Calculated properties

Formula; Symmetry; System; Method; Result; measured
Lu2SCl4; P-1; -; PBE; "density 4.48 g/cm³; energy above competing phases 86 meV/atom; cohesive energy 4.59 eV/atom"; -
U4BC3; C2/m; -; r2SCAN; "density 13.38 g/cm³; energy above competing phases 187 meV/atom; cohesive energy 6.53 eV/atom; states at Fermi level 0.98 per eV per atom"; -
NO2I; P21/m; -; r²SCAN+D4; "density 3.40 g/cm³; energy above competing phases 139 meV/atom"; -
Tl3NbSe4; I-43m; -; r2SCAN; "density 6.73 g/cm³; energy above competing phases -64 meV/atom; cohesive energy 3.56 eV/atom"; -
MgAlPTe; P3m1; -; r2SCAN; "density 3.35 g/cm³; energy above competing phases 189 meV/atom; cohesive energy 3.45 eV/atom"; -
CaBiO2Cl; Pcca; without spin polarization; r²SCAN+rVV10; "density 4.97 g/cm³; cohesive energy 4.58 eV/atom"; -
Rb2ZnSiS4; I-4; -; r²SCAN+rVV10; "density 3.22 g/cm³; energy above competing phases 49 meV/atom; cohesive energy 3.74 eV/atom"; -
LiNiO2; I41/a; -; r²SCAN+U; "density 4.84 g/cm³; energy above competing phases 5 meV/atom"; LiNiO2 (layered, R-3m): density = 4.8 g/cm³ (theoretical (crystallographic) density)
fcc ErH3; -; -; r2SCAN; "density 8.71 g/cm³; energy above competing phases 94 meV/atom; states at Fermi level 0.07 per eV per atom"; ErH3 (hexagonal, P-3c1): density = 7.6 g/cm³ (approximate)
InTaF6; Fm-3m; -; r2SCAN; "density 3.31 g/cm³; cohesive energy 5.06 eV/atom"; -
orthorhombic MgSnN2; -; -; r2SCAN; "density 5.11 g/cm³; energy above competing phases -108 meV/atom"; -
In2ZrCl6; Fm-3m; -; PBE; "density 3.29 g/cm³; energy above competing phases 11 meV/atom; cohesive energy 3.61 eV/atom"; -